First-principles data

According to r2SCAN meta-GGA, Sr4Pt4Si in P4_2/n, tetragonal has a R(450 nm) of 41 %, a R(550 nm) of 49 %, a R(633 nm) of 50 % and a R(650 nm) of 51 %.
According to r2SCAN meta-GGA, Y2MgAg6 in C2/m has a R(450 nm) of 47 %, a R(550 nm) of 51 %, a R(633 nm) of 48 % and a R(650 nm) of 48 %.
At the r2SCAN meta-GGA level, La2RhAuGa in P2_1/m, monoclinic shows a R(450 nm) of 48 %, a R(550 nm) of 50 %, a R(633 nm) of 52 % and a R(650 nm) of 52 %.
According to r2SCAN meta-GGA, Ca2Pt4Ga3Sb in P-4m2, tetragonal has a R(450 nm) of 55 %, a R(550 nm) of 61 %, a R(633 nm) of 68 % and a R(650 nm) of 69 %.
At the r2SCAN meta-GGA level, BaSr3In3 in R-3m, rhombohedral shows a R(450 nm) of 56 %, a R(550 nm) of 40 %, a R(633 nm) of 43 % and a R(650 nm) of 46 %.
At the r2SCAN meta-GGA level, Y2ThRu3 in P-3m1, trigonal shows a R(450 nm) of 43 %, a R(550 nm) of 45 %, a R(633 nm) of 45 % and a R(650 nm) of 46 %.
According to r2SCAN meta-GGA, SrPt2Zn2 in I4/mmm, tetragonal has a R(450 nm) of 52 %, a R(550 nm) of 65 %, a R(633 nm) of 73 % and a R(650 nm) of 74 %.
At the r2SCAN meta-GGA level, LaNi3PdB in P6/mmm, hexagonal shows a R(450 nm) of 52 %, a R(550 nm) of 58 %, a R(633 nm) of 53 % and a R(650 nm) of 52 %.
At the r2SCAN meta-GGA level, hexagonal Pt2Si shows a R(450 nm) of 55 %, a R(550 nm) of 59 %, a R(633 nm) of 55 % and a R(650 nm) of 54 %.
According to r2SCAN meta-GGA, ZrCoP in P21/m has a R(450 nm) of 50 %, a R(550 nm) of 51 %, a R(633 nm) of 54 % and a R(650 nm) of 54 %.
According to r2SCAN meta-GGA, Pd6PtGa2 in Fmmm, orthorhombic has a R(450 nm) of 55 %, a R(550 nm) of 59 %, a R(633 nm) of 64 % and a R(650 nm) of 65 %.
According to r2SCAN meta-GGA, Hf5Rh6Au in Immm, orthorhombic has a R(450 nm) of 42 %, a R(550 nm) of 41 %, a R(633 nm) of 46 % and a R(650 nm) of 47 %.
At the r2SCAN meta-GGA level, TiPtSi in P2_1/m, monoclinic shows a R(450 nm) of 49 %, a R(550 nm) of 54 %, a R(633 nm) of 55 % and a R(650 nm) of 55 %.
At the r2SCAN meta-GGA level, YNiZn in P-62m, hexagonal shows a R(450 nm) of 56 %, a R(550 nm) of 53 %, a R(633 nm) of 57 % and a R(650 nm) of 58 %.
At the r2SCAN meta-GGA level, YSc2CBi in P4/mmm, tetragonal shows a R(450 nm) of 34 %, a R(550 nm) of 31 %, a R(633 nm) of 36 % and a R(650 nm) of 37 %.
According to r2SCAN+rVV10, La6AsP3Se2 in C2/m has a R(450 nm) of 29 %, a R(550 nm) of 28 %, a R(633 nm) of 25 % and a R(650 nm) of 25 %.